Computed values

rev-vdW-DF2 predicts that solid C2H8GeO (SMILES CO[CH2][GeH3]) (molecular crystal, space group Pna21, 8 formula units per primitive cell, hypothetical packing copied from the Si analogue) (remark: this method missed its lab check on differences between like compounds; this functional's sublimation energies depend on the pseudopotentials) has a magnitude of the static lattice energy (vibrations neglected) of 46.4 kJ mol⁻¹, an enthalpy of sublimation at 298 K, estimated as the static sublimation energy minus 2RT of 41.4 kJ mol⁻¹, a negative of the intermolecular lattice energy of 47.1 kJ mol⁻¹ and a molecular relaxation energy (gas-phase minimum minus isolated molecule at its crystal geometry) of -0.8 kJ mol⁻¹. HSE06-D3(BJ)//r2SCAN+rVV10 gives the etch step *Hf + *NH2 + HI(g) → *Hf-I + NH3(g) (HI turning NH2 into NH3) on aminated monoclinic HfO₂(001) with bridging NH₂ and OH densities of 3.8 and 3.8 nm⁻² (in-plane supercell area: 1.06 nm2) (remark: not checked against measurements; a better way to the gas may need less; no saddle was found; the surface is metastable, as it has a lower form) an overall barrier including desorption (largest rise from any state to a later one) of 1.18 eV. RPBE//rev-vdW-DF2 predicts that Ti(CH3CH(CH3)O)4 adsorbed on Si-terminated C54-TiSi2(111) precovered with 8.8 Si per nm² (periodic surface cell of 1.82 square nanometres) (remark: the same calculation in rev-vdW-DF2 missed its lab check on clean surfaces; the search may have missed a lower arrangement of the layer; it binds differently on the clean surface) has a change in E_ads with respect to the pristine surface (positive = less strongly bound) of -0.34 eV. r2SCAN+rVV10//rev-vdW-DF2 predicts that CH₃C(O)CHC(CH₂)O* + O* → CH₂C(O)CHC(CH₂)O* + OH* on Ni(111) (remark: not checked against measurements) has a reaction energy relative to isolated adsorbed species, without coadsorbate interactions of 0.02 eV. DFT (r2SCAN) predicts that a Zn atom (bonded to 5 O; 3.87 Å from the defect) at interstitial H (charge -1; as a hydroxyl; nearest metals Zn at 2.3 Å, Zn at 2.3 Å, Ga at 2.5 Å, Ga at 2.8 Å and In at 3.0 Å) in amorphous indium gallium zinc oxide with an atomic ratio of In:Ga:Zn = 1:1:2 (remark: such values missed their lab check; a learned potential made the glass; metals trap two of the electrons, and in HSE06 such forms are almost never as stable as charge +1; the sign means little, as η is near 1) has a C_Q (e²qQ/h) of ⁶⁷Zn of 17.0 MHz and an electric-field-gradient (EFG) asymmetry η of 0.91. detailed balance with unit sticking on rev-vdW-DF2 predicts that SiH3OCH(CH2N(CH3)2)(CH3) adsorbed on Ni-terminated δ-Ni2Si(100) (axes b < a < c) (remark: this method missed its lab check on binding energies; some starts fell apart, so it may be short-lived) has a common logarithm of the desorption rate coefficient k_des in s⁻¹ at 200 °C of -13.0, a common logarithm of the desorption rate coefficient k_des in s⁻¹ at 300 °C of -7.3 and a common logarithm of the desorption rate coefficient k_des in s⁻¹ at 400 °C of -3.4. PBE0-D3(BJ)//ωB97X-D3(BJ) predicts that the gas-phase dissociative electron attachment e⁻ + LuBr → Lu + Br⁻ (remark: not checked against measurements; includes a large, rough spin-orbit shift; an atom's spin-orbit lowering may be too small) has a thermodynamic threshold energy at 0 K of 1.57 eV. HSE06 + Boltzmann transport with a constant mean free path predicts that Li₂RhGa (F-43m, no. 216) (crystal structure from r2SCAN) (remark: not checked against measurements) has a Δρ⊥/ρ0 (orbital, averaged over three axes, Bλ = 100 T·nm) of 0.63 %, a Δρ⊥/ρ0 (orbital, averaged over three axes, Bλ = 1000 T·nm) of 21 %, a three-axis-averaged longitudinal orbital magnetoresistance at Bλ = 100 T·nm of 0.21 % and a three-axis-averaged longitudinal orbital magnetoresistance at Bλ = 1000 T·nm of 5.4 %. DFT (PBEsol) gives the Σ57 (227)[1-10] symmetric tilt grain boundary in CsCl-type NiAl (remark: not checked against measurements) a work of separation (W_sep) of 3.68 J m-2. harmonic transition-state theory on r2SCAN+rVV10//rev-vdW-DF2 gives CH₃OH* + F* → CH₃O* + HF* on Ru(0001) (remark: the same calculation in rev-vdW-DF2 missed its lab check on barriers) a log10 kb (s⁻¹ per site, unit coverages) at 300 °C of 11.8. DFT (PBEsol) predicts that ferroelectric Pca21-phase Hf₀.₅Zr₀.₅O₂ with uncompensated V_O (1.56% of O sites) (coherently strained (111) film, 0% biaxial, disorder represented by one Hf₁₆Zr₁₆O₆₃ quasirandom cell, single ferroelectric domain, 1-axis long, 3-axis parallel to the fluorite-referenced polarization) (remark: not checked against measurements) has an e33 of -1.60 C/m², an e31 of -1.45 C/m², an e32 of -1.55 C/m², an e15 of -0.22 C/m² and an e24 of 0.73 C/m². HISS gives amorphous gallium zinc oxide (5:1 Ga:Zn) with one O replaced by N (at the oxygen site bound to gallium at 1.90 and 1.92 Å and to zinc at 2.01 and 2.12 Å prior to defect formation) (remark: a learned potential made the glass; not checked against measurements, and a related check on crystals missed; one site in one model) a transition level ε(+/-) measured down from the CBM of 1.96 eV and a transition level ε(+/-) measured from the VBM of 2.39 eV. CCSD(T)//ωB97X-D3(BJ) gives the reaction WHCl₂(g) + e⁻ → WCl₂(g) + H⁻(g) (remark: not checked against measurements; a ground state's spin is unsure) a thermodynamic threshold energy at 0 K of 2.23 eV. DFT (r2SCAN) predicts that a Ga atom (bonded to 4 O; 3.74 Å from the defect) (the higher in shift of 2 such) at an O vacancy (charge 0; the missing O was bonded to 3 Ga; nearest metals Ga at 1.4 Å, Ga at 1.7 Å, Ga at 2.1 Å, Ga at 3.5 Å and Ga at 3.5 Å) in amorphous indium gallium zinc oxide with an atomic ratio of In:Ga:Zn = 1:3:2 (remark: not checked against measurements; a learned potential made the glass; with the core hole its sign may differ) has an initial-state chemical shift of the Ga 1s binding energy from its mean in the defect-free film of 0.45 eV and a Ga 1s BE shift (initial state only, same atom, defective minus pristine) of 0.46 eV. PBEsol + Landauer transport predicts that the Σ3 (111) symmetric tilt grain boundary about the [1-10] axis in CsCl-type RuAl, with an interstitial F (GB solute coverage = 3.24 atoms nm⁻²) (remark: the same calculation in r2SCAN missed its lab check on pure metals' clean boundaries; may not be converged) has a solute-induced increase in specific grain boundary resistance of -0.21 fΩ m², an AR of 1.29 fΩ m², a mean electron reflectivity of 64.2 % and a Landauer conductance divided by cross-sectional area of 0.4967 ×10¹⁵ S/m². DD-RSH-CAM gives Au(Al) in InAl₇N₈ (Cm, no. 8) (ordered compound, not a random alloy, Wyckoff site 4b, 4 × N at d_avg = 1.90 Å) (remark: spin-orbit coupling matters here, and is left out; less sure for a partly filled d or f shell; a lower state may be missing) a transition level ε(+/0) measured from the VBM of 1.44 eV, a transition level ε(+/0) measured down from the CBM of 3.79 eV, a transition level ε(0/-) measured from the VBM of 2.16 eV and a transition level ε(0/-) measured down from the CBM of 3.07 eV.